1. TaAs2(10-1) on top of SrCaSn(001): r2SCAN+rVV10 with HSE06 band edges (remark: this method failed a lab check: a barrier's change between two metals on one substrate) Ec − EF at the interface 0.603 eV, EF − Ev at the interface 0.0165 eV